Simulation summary

compound, space group, case, method, remark, result
ordered Hf0.5Zr0.5O2, Pc, "Sc incorporated on the Hf sublattice neighboring an O monovacancy, at an O site coordinated by 2 Hf and 1 Zr (mean distance 2.11 Å), magnetic moment 1 μB in charge state +2 and 0 μB in charge state +1", HSE06, the host itself traps this carrier about as well, transition level above valence band (+2/+1) 0.43 eV; transition level below conduction band (+2/+1) 5.19 eV
wurtzite AlN, P63mc, "Mg on Al's site next to Ti on Al's site, in its lowest form at each charge", HSEsol, not checked against measurements, "relaxation volume (charge -1, Fermi level at the valence band top) 9.1 Å³; relaxation volume (charge -1, Fermi level at the conduction band bottom) 2.3 Å³; slope of the formation energy with tensile biaxial strain in the (001) plane (charge -1, Fermi level at the valence band top) -373 meV/%; slope of the formation energy with tensile strain under uniaxial stress along [100] (charge -1, Fermi level at the valence band top, minimum over orientations) -134 meV/%; slope of the formation energy with tensile strain under uniaxial stress along [100] (charge -1, Fermi level at the valence band top, maximum over orientations) -126 meV/%"
B_1 on monolayer WSe2, -, -, r2SCAN+rVV10, "not checked against measurements; a lower site may have been missed; the adatom is metastable, as it's lower once it enters or rearranges the surface", adsorption energy from the free atom (negative if bound) -2.107 eV
diamond (C), -, "substitutional Ir, charge state +1", r2SCAN + T-matrix, not checked against measurements, "lowest resonant phonon-scattering frequency (sharp or broad, from the scattering phase shifts) 5.0 THz"
diffusion of the interstitial F in bulk CsCl-type IrAl, -, -, RPBE, not checked against measurements, migration barrier 0.40 eV
"Al/Pt(100), single adatom at a close-packed step", -, -, r2SCAN+rVV10, this method missed its lab check on metal adatoms; the program warned about an electronic state, "adsorption energy at the step's foot, from the free atom (negative if bound) -6.464 eV"
Ta2AlC, P63/mmc, "Mn diffusion by exchange with a vacancy, substituting for Al, as a complex with a vacant Al site", r²SCAN, this method missed its lab check; diffusion in real samples may be far faster, activation energy of diffusion with equilibrium vacancies (against bulk Al) 3.95 eV
HfSiO4, I41/amd, "F on O's site next to Si on Hf's site, charge +2, spin 1/2, about C1 symmetry, nucleus: O with 1 Si at 1.57 Å and 1 Hf at 2.06 Å, 2.55 Å from the atom with the most spin", PBEsol on HSE06 geometries, -, isotropic ¹⁷O hyperfine coupling a -12.6 MHz; axial ¹⁷O hyperfine coupling b (A∥ = a + 2b) -22.8 MHz; quadrupole coupling eQVzz/h of ¹⁷O -2.31 MHz; net spin on the atom (in its Voronoi cell) 0.145 electrons
gaseous Y(NH2)(NEtMe), -, name: amido(ethylmethylamido)yttrium, ωB97M-V//ωB97X-D3(BJ), not checked against measurements, adiabatic electron affinity 0.73 eV
anatase TiO2, I41/amd, "Ti monovacancy, overall spin moment 2 μB when the defect charge is 0, 1 μB when it is -1, metastable arrangement when it is -1", DD-r2SCAN, one charge is never the lowest (negative U); such values missed their lab check, "relaxation energy (charge 0, from the geometry of charge -1) 1.61 eV; Huang Rhys factor (charge 0, from the geometry of charge -1) 54; effective phonon energy (charge 0, along the 0/-1 configuration coordinate) 27 meV; effective phonon energy (charge -1, along the 0/-1 configuration coordinate) 43 meV"
silver at a Σ7 (321)[-111] symmetrical tilt grain boundary in face-centered cubic iridium, -, "on Ir sites, solute coverage 1.21 atoms/nm²", r2SCAN + Landauer transport, this method missed its lab check on pure metals' clean boundaries; may not be converged, specific resistance added to the clean boundary's -0.006 fΩ m²; specific resistance 0.749 fΩ m²; mean electron reflection probability 60.0 %; Landauer conductance per area 0.8009 ×10¹⁵ S/m²
zinc-blende GaAs, F-43m, "O on As's site next to S on As's site, charge +1, spin 1/2, about Cs symmetry, nucleus: Ga with 4 As at 2.45 Å, 4.08 Å from the atom with the most spin, mean of 2 alike", DD-PBE0 on HSE06 geometries, this charge is never the stable one, net spin on the atom (in its Voronoi cell) 0.025 electrons